Computed values

With LDA, we obtain for the polar o-phase of ZrO2 (Pca2₁) ((111) film, -3% biaxial strain, single domain, axis 1 = long axis, axis 3 ∥ P (fluorite reference)) (remark: not checked against measurements) a piezoelectric tensor component e33 of -2.99 C/m², a piezoelectric tensor component e31 of -0.93 C/m², a piezoelectric tensor component e32 of -2.18 C/m², a piezoelectric tensor component e15 of -0.10 C/m² and a piezoelectric tensor component e24 of 0.82 C/m².
With r2SCAN+rVV10, we obtain for polar Pca2₁ ZrO2 containing Ga on 6.25% of cation sites together with compensating O-site vacancies on 1.56% of O sites (one Zr30Ga2O63 quasi-random supercell as a single-domain (111) film, equibiaxial strain of -1%, Voigt axes set with 1 on the long axis and 3 on the polarization vector counted from the fluorite structure) (remark: not checked against measurements; the polar phase is strongly distorted; functionals disagree widely) a piezoelectric tensor component e33 of -1.68 C/m².